Calculated properties

HF* → F* + H* on F-precovered Mo(110) (10.7 F atoms/nm²), supercell area of 1.12 nm²
functional: rev-vdW-DF2
remark: the layer has a lower arrangement that the search missed; the layer rearranges into a higher form than its reference, and a lower one may exist
F-H separation at the saddle point for the dissociating bond: 1.17 Å
absolute value of the transition-state imaginary frequency, frozen slab: 906 1/cm
net Bader charge of the adsorbate at the transition state: -0.39 e
ZPE correction to the forward barrier: -0.16 eV

surface step HF* -> F* + H* on MnP-type RhSi (011), Si-terminated, in the b < a < c axis setting
functional: rev-vdW-DF2
F-H separation at the saddle point for the dissociating bond: 1.08 Å
absolute value of the transition-state imaginary frequency, frozen slab: 362 1/cm
net Bader charge of the adsorbate at the transition state: -0.25 e
ZPE correction to the forward barrier: -0.08 eV

HF* → F* + H* on O-precovered Ru(0001) (9.8 O/nm²), supercell area of 1.02 nm²
functional: rev-vdW-DF2
F-H separation at the saddle point for the dissociating bond: 1.36 Å
absolute value of the transition-state imaginary frequency, frozen slab: 955 1/cm
net Bader charge of the adsorbate at the transition state: -0.40 e
ZPE correction to the forward barrier: -0.17 eV

the reaction HF* → F* + H* on Si-terminated NbSi2(10-12)
functional: rev-vdW-DF2
F-H separation at the saddle point for the dissociating bond: 1.22 Å
absolute value of the transition-state imaginary frequency, frozen slab: 920 1/cm
net Bader charge of the adsorbate at the transition state: -0.50 e
ZPE correction to the forward barrier: -0.13 eV

HF* dissociation to F* and H* on Ru/Si-terminated RuSi(110) (CsCl structure)
functional: rev-vdW-DF2
F-H separation at the saddle point for the dissociating bond: 1.19 Å
absolute value of the transition-state imaginary frequency, frozen slab: 1017 1/cm
net Bader charge of the adsorbate at the transition state: -0.39 e
ZPE correction to the forward barrier: -0.12 eV

HF* ⟶ F* + H* dissociation on the Si-terminated (111) facet of TiSi₂ (C54 phase)
functional: rev-vdW-DF2
F-H separation at the saddle point for the dissociating bond: 1.25 Å
absolute value of the transition-state imaginary frequency, frozen slab: 768 1/cm
net Bader charge of the adsorbate at the transition state: -0.59 e
ZPE correction to the forward barrier: -0.12 eV

dissociation of adsorbed HF into adsorbed F and H on Co/Si-terminated CoSi(100)
functional: rev-vdW-DF2
F-H separation at the saddle point for the dissociating bond: 1.18 Å
absolute value of the transition-state imaginary frequency, frozen slab: 921 1/cm
net Bader charge of the adsorbate at the transition state: -0.37 e
ZPE correction to the forward barrier: -0.13 eV

the reaction HF* + O* → OH* + F* on Ir(211)
functional: rev-vdW-DF2
F-H separation at the saddle point for the dissociating bond: 1.09 Å
TS H···O distance (bond formation): 1.32 Å
absolute value of the transition-state imaginary frequency, frozen slab: 347 1/cm
net Bader charge of the adsorbate at the transition state: -0.90 e
ZPE correction to the forward barrier: -0.03 eV